First-principles data

Sr4RhAg2 (C2/m), (110) surface, 4.4 Å film
functional: SOGGA
DOS near EF (about ±0.2 eV): 0.571 states/eV per atom

monoclinic Hf₂ZrSnS₈ (No. 6), ultrathin sheet, 2L
functional: r2SCAN+rVV10
IP: 6.8 eV

tetragonal Ru₄Ir₅ (No. 139)
functional: PBEsol
compression modulus: 371 GPa

HfMoSi (P-62m), (10-10) surface, 12.1 Å film
functional: r2SCAN+SOC
remark: doubtful: it includes the strain energy of another functional's geometry
γ_surf: 2.5 J m-2

Ga4PAs2Sb (Pm), Ge substituting for As (site 1 of 2), 1 in 8
functional: BEEF-vdW
remark: doubtful
substitution energy E_sub: 0.9 eV

LaY4Ag (P4/mmm), Pd substituting for Ag, 1 in 4
functional: PBEsol
substitution energy E_sub: -1.0 eV

rhombohedral GaAl₆As₇ (No. 146)
functional: HSE06
computed largest eigenvalue gap in the neighborhood of the Fermi level: 2.088 eV
computed highest occupied to lowest unoccupied eigenvalue gap: 2.088 eV

(10-10) trigonal SrMgPt₂Si₂ surface (No. 164), d_slab = 11.0 Å
functional: r2SCAN
E_vac − EF: 4.5 eV

m-lanthanum vanadate, Sn_V defect, 1 of 4 replaced
functional: r2SCAN
total spin magnetic moment of the cell: 1 μB
largest on-site spin moment: 0.715 μB

(10-11) rhombohedral W₄Ni₉ surface (No. 166), d_slab = 7.9 Å
functional: r2SCAN+rVV10
remark: doubtful: it includes the strain energy of another functional's geometry
γ_surf: 3.2 J m-2

(1 0 0) orthorhombic BaNiO₂ surface (No. 63), d_slab = 14.1 Å
functional: PBEsol+U
remark: doubtful: it includes the strain energy of another functional's geometry
γ_surf: 1.4 J m-2

(0 0 1) monoclinic VMo₄ surface (No. 12), d_slab = 8.0 Å
functional: WC
remark: doubtful: it includes the strain energy of another functional's geometry
γ_surf: 3.5 J m-2

monoclinic Pd₂AgSn₈ (No. 12)
functional: PBEsol
computed energy gap: 0.0 eV

PtNiCu2Al6 (Cm), (010) surface, 6.2 Å film
functional: LDA
remark: doubtful: it includes the strain energy of another functional's geometry
γ_surf: 1.7 J m-2

(1 0 0) tetragonal Ni₄Cu₃Al surface (No. 139), d_slab = 3.6 Å
functional: SevenNet-0 (machine-learned potential)
γ_surf: 1.9 J m-2

rhombohedral Ti₃Nb₂Al₂ (No. 166)
functional: PBEsol
c33: 239.5 GPa
c44: 60.59 GPa
Hill-averaged Poisson ratio: 0.366
polycrystalline longitudinal sound velocity: 5.852 km/s
aggregate shear-wave velocity VS: 2.691 km/s
ΘD (elastic): 354.2 K